Formula & Case & Method & Remark & Quadrupole coupling C_Q of ⁷¹Ga [MHz] \\
\hline
amorphous gallium zinc oxide with an atomic Ga:Zn ratio of 5:1 & Ga atom (bonded to 4 O; 3.61 Å from the defect) at an O vacancy with one H 3.9 Å away (charge -1; as H on metal; the missing O was bonded to 2 Ga and 2 Zn; the metals nearest to the vacant site are Ga at 1.4 Å, Ga at 1.7 Å, Ga at 2.1 Å, Ga at 3.0 Å and Ga at 3.6 Å) & HSE06 on r2SCAN geometries & such values missed their lab check; a learned potential made the glass; metals trap two of the electrons; the sign means little, as η is near 1 & -7.5 \\